Simulation summary

According to GFN1-xTB (tight binding), InGa3As4 (Pmm2) (+1% biaxial strain in the (010) plane, other dimensions held) (remark: without LO-TO splitting) has a top optical phonon of 237 cm⁻¹.
At the GGA-PBEsol level, ScGaAlN3 (scandium gallium aluminum nitride) (#44) (at 2.5 GPa) (remark: without LO-TO splitting) shows a top optical phonon of 642 cm⁻¹.
According to HSE06, ordered BeZn0.5Cd0.5S2 (#7) (remark: without LO-TO splitting) has a top optical phonon of 571 cm⁻¹.
According to PET-OMat-S (machine-learned potential), ScAlNAs (#160) (in the GaAlNAs lattice) (remark: without LO-TO splitting) has a top optical phonon of 694 cm⁻¹.
At the r²SCAN level, LaAuSe2 (lanthanum gold selenide) (#12) (under biaxial strain of -2% in the (001) plane) (remark: without LO-TO splitting) shows a top optical phonon of 233 cm⁻¹.
According to GGA-PBEsol, Ba2MnTeO6 (Fm-3m) (-1.5% biaxial strain in the (001) plane) (remark: not the ground state; without LO-TO splitting) has a top optical phonon of 554 cm⁻¹.
At the GFN1-xTB (tight binding) level, Co3Si (cobalt silicide) (#194) (remark: without LO-TO splitting) shows a top optical phonon of 403 cm⁻¹.
According to GGA-PBEsol, Ba4PBiO (#107) (shear strain of +0.75% between the [100] and [001] directions) (remark: without LO-TO splitting) has a top optical phonon of 290 cm⁻¹.